| crystal | space group | functional | mean plasma frequency [eV] |
|---|---|---|---|
| AuGe2 | Pnnm, no. 58 | r2SCAN, from the Fermi surface | 5.73 |
| famatinite-type Cu3AsSe4 | - | r2SCAN+rVV10, from the Fermi surface | 1.89 |
| HfSiAs | P4/nmm | r2SCAN+rVV10, from the Fermi surface | 5.28 |
| Zr4RuPd | P4/mcc, no. 124 | r2SCAN, from the Fermi surface | 2.43 |
| Ti2InN MAX phase | - | r2SCAN, from the Fermi surface | 3.33 |
| HfCd | P4/nmm | r2SCAN+rVV10, from the Fermi surface | 4.63 |
| NiAs-type scandium monotelluride | P63/mmc, no. 194 | r2SCAN+rVV10, from the Fermi surface | 3.21 |
| In2Bi | P63/mmc, no. 194 | r2SCAN+rVV10, from the Fermi surface | 6.41 |
| BaSr | Cmmm | r2SCAN, from the Fermi surface | 2.10 |
| Tl3Ca4O9 | C2/m, no. 12 | r2SCAN, from the Fermi surface | 0.83 |
| Pd2Se3 | Pbcn, no. 60 | r2SCAN+rVV10, from the Fermi surface | 3.26 |
| Sr3Rh2 | Cmmm, no. 65 | r2SCAN, from the Fermi surface | 2.61 |